Computed values

Compound	Space group	Case	Theory	Remark	Result	experiment
cubic Y3Fe4Ga4	I-43m	-	DFT (PBEsol)	-	energy of formation -0.4 eV/atom	-
trigonal Ge5Si	P31m	substitutional In on the Si site (In(Si)), substituted fraction x = 1/6	hybrid DFT (HSE06)	-	calculated widest gap near the Fermi level 0.346 eV; calculated gap between filled and empty levels 0.000 eV	-
orthorhombic ZnO (zinc oxide)	Pnma	(001)-oriented surface, 5.2 Å thick	DFT (r2SCAN)	-	ionization energy 5.4 eV	ZnO (P63mc): ionisation energy = 7.82 eV (photoemission threshold)
LiCdBO3	P-6	neutral Cd vacancy, 36-atom cell	DFT (r2SCAN)	-	net spin moment of the cell 2 μB; largest spin moment on one atom 0.439 μB	-
orthorhombic NbMoPt4(110) surface	Pmmm	6.8 Å thick	DFT (PBEsol)	-	surface energy 2.2 J/m2	-
HfW2C2	R-3m	neutral W interstitial, 35-atom cell	hybrid DFT (HSE06)	-	density of states within about 0.4 eV of the Fermi level 0.342 states/eV per atom	-
TaPt2S3Se3	P3m1	-	DFT (LDA)	-	density of states within about 0.4 eV of the Fermi level 0.263 states/eV per atom	-
orthorhombic InBiTe	Pnma	substitutional Br on the Te site (Br(Te)), substituted fraction x = 1/8	DFT (r2SCAN)	-	lattice constant a 18.09 Å; lattice constant b 4.440 Å; lattice constant c 5.221 Å; mean distance from the doped site to its 3 nearest neighbours 2.977 Å; change in volume per atom -3.756 %	-
Cu4Cd2Si2Te3Se5	Cm	-	DFT (LDA)	doubtful: it includes the strain energy of another functional's geometry	energy of mixing from Cu2CdSiTe4 and Cu2CdSiSe4 in the Aem2 structure 15.34 meV/atom	-
monoclinic Cs4NiO4	C2/m	-	DFT (r2SCAN)	-	volume 23 Å³/atom	-
K2YScTe4	P2/m	neutral K vacancy (site 2 of 2), 32-atom cell, from the pure elements	DFT (PBEsol)	doubtful	defect formation energy 2.3 eV	-
monoclinic CaAg6In6	C2/m	substitutional Zn on the Ag site (Zn(Ag)) (site 1 of 2), substituted fraction x = 1/12	hybrid DFT (HSE06)	-	density of states within about 0.4 eV of the Fermi level 0.285 states/eV per atom	-
cubic HfZrV4	F-43m	neutral Zr-on-vanadium antisite defect (Zr(V)), 24-atom cell, chemical potentials of the pure elements	DFT (r2SCAN)	-	defect formation energy 0.5 eV	-
rhombohedral Cd4Hg3S6Se	R3m	neutral S vacancy defect (Vac(S)) (site 6 of 6), simulation box of 42 atoms	r2SCAN+D3(BJ)	-	net spin moment of the cell 0.000 μB; largest spin moment on one atom 0.000 μB	-
cubic TaIrZn2	F-43m	-	DFT (r2SCAN)	doubtful: the gap is so narrow that the bands may be inverted	hole mass (harmonic mean over directions) 0.511 m_e	-
tetragonal Pd4CuIn3	P4/mmm	substitutional Cd on the Pd site (Cd(Pd)) (8-fold site), substituted fraction x = 1/16	TM	doubtful: it includes the strain energy of another functional's geometry	substitution energy 1.7 eV	-